Calculated properties

r2SCAN predicts that TaC [Fm-3m, no. 225] (in shear on (110) along [1-10], other stresses relaxed) (remark: past the first instability in r2SCAN) has an E_strain at shear strain γ = 10.5% of 111.8 meV/atom, an E_strain at shear strain γ = 14% of 189.3 meV/atom, an E_strain at shear strain γ = 17.5% of 278.2 meV/atom, an E_strain at shear strain γ = 19.8% of 338.3 meV/atom, an E_strain at shear strain γ = 21% of 371.4 meV/atom and an E_strain at shear strain γ = 22.8% of 417.9 meV/atom.